Calculated properties

GGA-PBE predicts that Al2PCl (R-3m) has a near-Fermi-level density of states (DOS, window half-width ≈ 0.2 eV) of 0.399 states/eV per atom. r²SCAN gives Al4PSb3 (Pmm2) (+1% biaxial strain parallel to (001)) a calculated min. direct gap of 0.947 eV.